First-principles data

Task: estimate the PBEsol+DMFT at 600 K with a fixed double counting, paramagnetic result for AlMn₆Si₂V₃ [Immm, no. 71] (double counting: fixed, bands: pbesol, kelvin: 600).
Answer: PM-state E_gap (DMFT) 0.0 eV, DMFT mass renormalization 2.10, DMFT Sommerfeld coefficient Cel/T per formula unit 66.4 mJ/(mol K²), DMFT long-time local moment along one axis in the paramagnetic state, maximum over sites 1.00 Bohr magnetons and largest unscreened (instantaneous) local moment along one axis within DMFT 2.26 Bohr magnetons

Task: estimate the r²SCAN+rVV10 result for As₃CrFe₃ [C2/m, no. 12].
Answer: largest local moment 2.98 Bohr magnetons, magnetic polarization J 0.00 T, magnitude of the spin polarisation of the Fermi-level density of states 0.00 % and lowest energy among non-FM spin configurations, referenced to FM -20 meV per magnetic atom

Q: What does r²SCAN+U give for MgO₄SiV [Imma, no. 74]?
A: The theoretical density is 4.00 g/cm³ and the formation energy ΔEcp relative to the most competing phases is 32 meV atom⁻¹.

Q: What does r2SCAN give for MnScSi₂ [Pmmn, no. 59]?
A: The theoretical density is 4.21 g/cm³, the formation energy ΔEcp relative to the most competing phases is 97 meV atom⁻¹, the E_coh is 4.65 eV per atom and the Fermi-level density of states is 0.36 per eV per atom.

Task: estimate the r2SCAN result for LaCoHf2N4 [Pmma].
Answer: formation energy per atom -1.42 eV per atom

Task: estimate the r2SCAN result for Sr3ZnSn3 [Imm2].
Answer: theoretical density 5.00 g/cm³, formation energy ΔEcp relative to the most competing phases 34 meV atom⁻¹, E_coh 3.04 eV per atom and Fermi-level density of states 0.28 per eV per atom

Task: estimate the r2SCAN result for N₅Nb₂SrTi [Pm, no. 6].
Answer: formation energy per atom -1.32 eV per atom

Task: estimate the r2SCAN result for AlBN₂ [Cmc2₁, no. 36].
Answer: formation energy per atom -1.35 eV per atom